monoclinic LaHfO3F (Cc, #9), (010) face, against: GaN
functional: band alignment (HSE06, as a correction to r²SCAN)
HSE06 conduction band offset relative to GaN: 1.69 eV
HSE06 hole injection barrier from GaN: 1.40 eV
minimum band offset relative to GaN (HSE06): 1.40 eV